Relaxed structures from a DFT study of Ru at the Σ9 (114)[1-10] symmetric tilt grain boundary in bcc W

They can include metastable forms and reference structures, such as a clean host or a free molecule. Learned potentials proposed many of the starting structures, and made any amorphous part.

A bicrystal and its third vector (RuW135), relaxed in r2SCAN:
136
Lattice="8.9633 0 0 0 9.507 0.0017 0 0.0046 26.036" pbc="T T T"
W 3.362 2.418 0.055
W 7.843 2.418 0.056
W 1.121 7.173 0.056
W 5.602 7.173 0.056
W 1.122 4.506 0.326
W 5.601 4.506 0.326
W 3.362 9.259 0.331
W 7.843 9.259 0.327
W 1.12 1.886 1.448
W 5.603 1.886 1.448
W 3.362 6.638 1.447
W 7.843 6.638 1.446
W 3.362 4.042 2.118
W 7.843 4.043 2.116
W 1.12 8.795 2.118
W 5.603 8.795 2.118
W 3.362 1.346 2.86
W 7.843 1.348 2.862
W 1.121 6.101 2.862
W 5.602 6.101 2.862
W 1.121 3.479 3.602
W 5.602 3.479 3.602
W 3.362 8.233 3.604
W 7.843 8.233 3.602
W 1.121 0.818 4.366
W 5.602 0.818 4.366
W 3.362 5.571 4.365
W 7.843 5.572 4.364
W 3.362 2.942 5.096
W 7.843 2.943 5.094
W 1.122 7.696 5.093
W 5.601 7.696 5.093
W 3.362 0.304 5.841
W 7.843 0.303 5.842
W 1.121 5.056 5.843
W 5.602 5.056 5.843
W 1.122 2.417 6.598
W 5.602 2.417 6.598
W 3.362 7.173 6.597
W 7.843 7.172 6.595
W 3.362 4.529 7.346
W 7.843 4.529 7.338
W 1.122 9.284 7.347
W 5.602 9.284 7.347
W 3.362 1.897 8.094
W 7.843 1.894 8.081
W 1.12 6.649 8.079
W 5.604 6.649 8.079
W 1.118 4.013 8.824
W 5.605 4.013 8.824
W 3.362 8.77 8.818
W 7.843 8.773 8.818
W 1.128 1.354 9.597
W 5.596 1.354 9.597
W 3.362 6.102 9.583
W 7.843 6.108 9.579
W 7.843 3.493 10.332
W 1.124 8.244 10.34
W 5.599 8.244 10.34
W 3.362 3.49 10.352
W 7.843 0.779 11.022
W 1.124 5.527 11.025
W 5.599 5.527 11.025
W 3.362 0.802 11.073
W 1.13 2.957 11.741
W 5.593 2.957 11.741
W 3.362 7.717 11.731
W 7.843 7.708 11.725
Ru 3.362 2.332 13.074
W 7.843 2.355 13.072
W 1.128 7.088 13.079
W 5.595 7.088 13.079
W 3.362 4.999 13.227
W 1.149 0.27 13.312
W 5.575 0.27 13.312
W 7.843 5.024 13.36
W 1.132 2.869 14.443
W 5.592 2.869 14.443
W 3.362 7.643 14.463
W 7.843 7.632 14.452
W 3.362 0.733 15.077
W 7.843 0.723 15.117
W 1.127 5.467 15.118
W 5.596 5.467 15.118
W 3.362 3.421 15.842
W 7.843 3.417 15.868
W 1.126 8.178 15.861
W 5.598 8.178 15.861
W 1.127 1.284 16.591
W 5.597 1.284 16.591
W 3.362 6.031 16.601
W 7.843 6.038 16.6
W 1.119 3.941 17.358
W 5.605 3.941 17.358
W 3.362 8.698 17.372
W 7.843 8.699 17.364
W 3.362 1.819 18.079
W 7.843 1.818 18.092
W 1.12 6.571 18.092
W 5.604 6.571 18.092
W 3.362 4.457 18.836
W 7.843 4.457 18.844
W 1.121 9.213 18.837
W 5.603 9.213 18.837
W 1.121 2.344 19.591
W 5.602 2.344 19.591
W 3.362 7.097 19.591
W 7.843 7.098 19.592
W 3.362 0.235 20.343
W 7.843 0.233 20.342
W 1.12 4.987 20.339
W 5.603 4.987 20.339
W 3.362 2.866 21.075
W 7.843 2.866 21.077
W 1.121 7.619 21.078
W 5.603 7.619 21.078
W 1.121 0.745 21.815
W 5.603 0.745 21.815
W 3.362 5.499 21.816
W 7.843 5.498 21.817
W 1.12 3.408 22.582
W 5.603 3.408 22.582
W 3.362 8.161 22.579
W 7.843 8.162 22.582
W 3.362 1.274 23.346
W 7.843 1.274 23.346
W 1.121 6.027 23.344
W 5.602 6.027 23.344
W 3.362 3.984 24.022
W 7.843 3.983 24.023
W 1.121 8.737 24.021
W 5.602 8.737 24.021
W 1.121 1.809 24.733
W 5.602 1.809 24.733
W 3.362 6.563 24.734
W 7.843 6.563 24.733

A bicrystal and its third vector (RuW67), relaxed in r2SCAN:
68
Lattice="6.7224 -4.7535 -0.0015 2.2408 4.7535 0.0009 -0.0016 0.0058 25.9954" pbc="T T T"
W 5.603 -2.338 0.056
W 3.36 2.419 0.056
W 3.364 -0.248 0.333
W 7.841 -0.249 0.322
W 1.121 1.885 1.448
W 5.604 1.886 1.447
W 1.121 -0.713 2.119
W 5.604 -0.712 2.117
W 5.604 -3.407 2.863
W 3.362 1.346 2.862
W 3.362 -1.275 3.604
W 7.844 -1.275 3.602
W 1.122 0.817 4.366
W 5.603 0.818 4.365
W 5.603 -1.813 5.093
W 3.363 2.941 5.097
W 3.364 0.303 5.844
W 7.843 0.301 5.844
W 3.363 -2.335 6.599
W 7.845 -2.338 6.596
W 1.123 -0.227 7.346
W 5.604 -0.223 7.339
W 5.605 -2.863 8.079
W 3.362 1.894 8.092
W 3.365 -0.742 8.82
W 7.842 -0.742 8.821
W 1.129 1.346 9.595
W 5.596 1.352 9.592
W 5.6 -1.26 10.321
W 3.367 3.49 10.344
W 7.846 0.773 11.022
W 3.363 0.795 11.075
W 3.354 -1.783 11.73
W 7.853 -1.798 11.731
W 5.608 -2.394 13.056
Ru 3.358 2.341 13.057
W 1.15 0.276 13.202
W 5.571 0.298 13.309
W 3.349 -1.87 14.414
W 7.852 -1.874 14.415
W 3.355 0.733 15.042
W 7.844 0.722 15.08
W 5.598 -1.323 15.83
W 3.362 3.433 15.805
W 1.125 1.287 16.551
W 5.594 1.289 16.556
W 3.361 -0.809 17.321
W 7.84 -0.804 17.32
W 3.357 1.823 18.043
W 5.602 -2.933 18.051
W 1.119 -0.293 18.793
W 5.599 -0.287 18.8
W 1.117 2.349 19.55
W 5.6 2.35 19.55
W 3.36 0.241 20.299
W 7.839 0.238 20.3
W 5.599 -1.883 21.036
W 3.36 2.873 21.034
W 1.119 0.75 21.774
W 5.599 0.751 21.776
W 3.359 -1.34 22.538
W 7.84 -1.339 22.539
W 5.601 -3.474 23.302
W 3.359 1.279 23.304
W 1.118 -0.766 23.981
W 5.6 -0.765 23.983
W 1.118 1.813 24.692
W 5.6 1.815 24.693
